band alignment in DD-RSH-CAM (as a correction to r2SCAN+rVV10) run on PbMgGe₂Cl₁₄ (space group P-31c), (0001) surface, against: Si finished: barrier for electrons from silicon by DD-RSH-CAM = -1.10 eV, barrier for holes from silicon by DD-RSH-CAM = 5.04 eV, limiting barrier from silicon by DD-RSH-CAM = -1.10 eV